## CoPd (R-3m)
GAM results
DOS within ~0.2 eV of EF: 0.989 states/eV per atom
average electron speed at the Fermi level: 3.233 10⁵ m/s
spin polarisation in the vicinity of the Fermi level: -69.90 %
largest atomic spin magnetic moment: 1.941 Bohr magnetons
measured: CoPd (phase not stated): ordered moment 2 μB (for Co, neutron diffraction)

## orthorhombic HfWSi (Pnma, orthorhombic), gallium substituting for tungsten, substituted fraction x = 1/8
MS-PBEl results
remark: doubtful: it includes the strain energy of another functional's geometry
substitution energy: 1.01 eV

## rhombohedral Ag₂NiO₂ (R3̄m, rhombohedral)
DFT-LDA results
remark: doubtful
spin polarisation in the vicinity of the Fermi level: 14.06 %

## tetragonal LaPtAs(110) (I4₁md, tetragonal), 4.5 Å thick film
r2SCAN+SOC results
work function Φ: 3.43 eV